DFT results

DFT-r2SCAN run on Ti5Co4Al (P4/mmm) finished: density of states within about 0.2 eV of the Fermi level = 0.577 states/eV per atom, spin polarisation near the Fermi level = 64.81 %, largest spin moment on one atom = 1.473 μB
DFT-PBEsol run on tetragonal MnPd5P (#123), constrained to the MnNi5P lattice finished: mean distance to the nearest neighbour = 2.292 Å, mean distance from the Pd site to its first shell of neighbours = 2.391 Å